Compound & Symmetry & Case & Theory & Remark & Isotropic component of the ⁹¹Zr hyperfine tensor [MHz] \\
\hline
monoclinic ZrO2 & P21/c & La on Zr's site next to Sc on Zr's site, charge -1, spin 1/2, about C1 symmetry, nucleus: Zr with 7 O at 2.02 to 2.37 Å, 2.09 Å from the atom with the most spin & DD-PBE0 on HSE06 geometries & this charge is never the stable one; the isotropic part is numerically unsure by about 3 MHz; the isotropic part lacks core polarization & 13.2 \\
HfZrO4 & Pc & La on Zr's site next to Y on Hf's site, polar orthorhombic phase, Hf and Zr in alternate (001) planes, charge -1, spin 1/2, about C1 symmetry, nucleus: Zr with 7 O at 2.03 to 2.31 Å, 2.13 Å from the atom with the most spin & r²SCAN on HSE06 geometries & this charge is never the stable one; the isotropic part is numerically unsure by about 3 MHz; the isotropic part lacks core polarization; in a test radical the isotropic part was over 25% off the all-electron value & 12.3 \\
ZrSiO4 & I41/amd & P on Si's site next to interstitial H, charge -1, spin 1/2, about C1 symmetry, nucleus: Zr with 8 O at 2.20 to 2.36 Å, with the most spin & r²SCAN on HSE06 geometries & hardly checked against measurements for such a metal; this charge is never the stable one; much of the isotropic part may be the PAW potential's error; the isotropic part is numerically unsure by about 3 MHz; the orbital term is left out, and may be large; the isotropic part lacks core polarization; in a test radical the isotropic part was over 25% off the all-electron value & 162 \\